Crystal  System  Theory  Remark  Segregation energy from the same sort of site in bulk NiAl (negative if bound) at the most stable site [eV]
Ni-decorated Σ9 [1-10] (221) symmetrical tilt GB in CsCl-type NiAl (Ni on Al sites)  boundary loaded with 1.35 solute atoms per nm²  DFT (PBEsol)  not checked against measurements; a lower structure may exist  -0.26